Simulation summary

When TiC₂O₆ [P2₁/c, No. 14] is calculated with DD-RSH-CAM, the calculated widest gap near the Fermi level is 5.457 eV and the calculated gap between filled and empty levels is 5.457 eV.
We ran DFT-HSE06 on SrInAlTe4 [P4/nbm] and found that its calculated band gap is 1.5 eV.
When a neutral Rb vacancy in CsRbCa2Bi2 [P4mm] (24-atom cell) is calculated with DFT-PBEsol (remark: doubtful), the net spin moment of the cell is 0.481 μB and the largest spin moment on one atom is 0.039 μB.
We ran DFT-HSE06 on Sr₃MnSnO₇ [I4mm, No. 107] (remark: not the ground state) and found that its largest spin moment on one atom is 2.743 μB.
We ran AM05 on Ru₂CoNi [Pmmm, No. 47] and found that its density of states within about 0.4 eV of the Fermi level is 1.380 states/eV per atom, its spin polarisation near the Fermi level is -3.86 % and its largest spin moment on one atom is 0.824 μB.
We ran TASK on an In-for-Co substitution in full-Heusler MnCo₂Si (25% In) and found that its density of states within about 0.4 eV of the Fermi level is 0.454 states/eV per atom, its spin polarisation near the Fermi level is -8.57 %, its net spin moment of the cell is 9.261 μB and its largest spin moment on one atom is 3.818 μB.
We ran GAM on a neutral Rh-on-Co antisite (next to 11 Co and 1 Rh) in RhCo₈ [I4/mmm, No. 139] (27-atom cell) (remark: doubtful) and found that its net spin moment of the cell is 44.49 μB.
When a neutral Pd interstitial in YPt₂Pd [P4/mmm, No. 123] (32-atom cell) is calculated with DFT-PBEsol, the density of states within about 0.4 eV of the Fermi level is 0.564 states/eV per atom.
When Ni2Ge3O8 [C2/m] is calculated with DFT-r2SCAN (remark: doubtful), the hole mass (harmonic mean over directions) is 1.853 m_e.
When Ca3Mg2Al [P2/m] is calculated with rMS-RPBEl, the density of states within about 0.4 eV of the Fermi level is 0.659 states/eV per atom.
We ran DFT-r2SCAN on VSnS₄ [P2₁/c, No. 14] and found that its density of states within about 0.4 eV of the Fermi level is 0.350 states/eV per atom, its spin polarisation near the Fermi level is 35.51 % and its largest spin moment on one atom is 1.778 μB.
We ran WC on a Cu-for-Si substitution in PtAl₄Si [P4/mmm, No. 123] (1 in 4) and found that its density of states within about 0.4 eV of the Fermi level is 0.268 states/eV per atom.
We ran HISS on a neutral Ag vacancy in Ru6IrAg [P4/mmm] (32-atom cell) and found that its density of states within about 0.4 eV of the Fermi level is 0.850 states/eV per atom.
When the (10-11) surface of YNi₆Ge₆ [P6/mmm, No. 191] (11.5 Å film) is calculated with DFT (LDA), the work function is 4.8 eV.
When V3WAl2C2 [P3m1] is calculated with DFT-r2SCAN, the calculated band gap is 0.0 eV.
When MnAs₂F₁₂ [P-1, No. 2] is calculated with rVV10, the mean electron effective mass is 0.86 electron masses.
When Ti₄InBiN₂ [P-6m2, No. 187] is calculated with HISS, the density of states within about 0.4 eV of the Fermi level is 0.425 states/eV per atom.
When K₆AsBi [P-6m2, No. 187] is calculated with DFT-PBEsol, the formation energy is -0.3 eV per atom.
When a Ga-for-Si substitution (site 1 of 2) in La₂PtAl₆Si₄ [R-3m, No. 166] (1 in 16) is calculated with r²SCAN+SOC, the density of states within about 0.4 eV of the Fermi level is 0.253 states/eV per atom.
When the (100) surface of MgScZr [I4mm] (8.0 Å film) is calculated with PET-OMat-S (machine-learned potential), the surface energy is 1.3 J/m².
When TiCo₂Ni₃Al₄ [P4mm, No. 99] is calculated with PET-OMat-S (machine-learned potential), the formation energy is -0.6 eV per atom.
We ran DFT-r2SCAN on Ra₂BiSb₃O₁₂ [C2, No. 5] and found that its mean distance from Bi to its 6 nearest neighbours is 2.113 Å and its mean distance from Sb to its 6 nearest neighbours is 2.002 Å.
We ran r²SCAN+D3(BJ) on a sheet of Ga2TeSe [P3m1] (2 layers) (remark: doubtful) and found that its ionization potential is 5.0 eV.
When a neutral Mn-on-Ga antisite in MoMnGaN [P-3m1, No. 164] (32-atom cell) is calculated with DFT-r2SCAN, the density of states within about 0.4 eV of the Fermi level is 0.584 states/eV per atom, the spin polarisation near the Fermi level is -26.76 %, the net spin moment of the cell is 22.02 μB and the largest spin moment on one atom is 3.611 μB.